Calculated properties

Calculations on a (110)-oriented Ca2PdAu surface (Fm-3m) (10.0 Å thin film) with HISS+SOC (remark: doubtful: it includes the strain energy of another functional's geometry) yield a specific surface energy of 0.64 J/m^2.
Calculations on a (11-20)-oriented Y3PS2 surface (P-3m1) (7.8 Å thin film) with PET-OMat-S (machine-learned potential) yield a specific surface energy of 1.12 J/m^2.
Calculations on substitutional tin on the zinc site (SnZn) in AuCu3Zn4 (P4/mmm) (substituted fraction x = 1/16) with r2SCAN+SOC yield a D(E) averaged from about 0.4 eV below to about 0.4 eV above E_F of 0.234 states/eV per atom.
With DFT-HSE06, we obtain for a (100)-oriented ScPd7Ge2 surface (I4/mmm) (4.0 Å thin film) an E_vac − E_F of 4.35 eV.
With DFT-r2SCAN, we obtain for a neutral Ag vacancy (next to 8 Ag, 1 Mg and 3 Y) in MgYAg6 (C2/m) (32-atom cell) an avg. 1NN radial relaxation around the defect (+ outward, − inward) of -0.013 angstrom and a largest host-atom relaxation distance of 0.217 angstrom.
Calculations on Cd2Hg4Zn6Te3Se9 (Fmm2) with DFT-r2SCAN yield a harmonic mean of the directional hole effective masses of 0.167 m_0 and an alloy formation enthalpy from the Pmm2 parent compounds CdHg2Zn3Se6 and CdHg2Zn3Te6 of 9.748 meV atom⁻¹.
With DFT (LDA), we obtain for MgZn2S2Se (Imm2) a harmonic mean of the directional hole effective masses of 0.429 m_0.
With DFT-PBEsol, we obtain for a (101)-oriented Cr3Mn4 surface (I4/mmm) (8.2 Å thin film) a specific surface energy of 3.55 J/m^2.